## a-InGaZnO4, O atom (neighbours Ga at 1.85 Å (which has 5 O), In at 2.08 Å (4 O), In at 2.10 Å (6 O); 3.79 Å from the defect) at an O vacancy (charge 0; the missing O was bonded to 3 In and 1 Ga; nearest metals In at 1.9 Å, In at 2.0 Å, In at 2.5 Å, Ga at 2.5 Å and Ga at 2.9 Å)
r²SCAN with a full core hole results
remark: such values missed their lab check; a learned potential made the glass
O K-edge XANES onset shift (same atom, with defect minus without): 0.14 eV
O K-edge XAS centroid shift vs. the same atom in the defect-free structure: 0.12 eV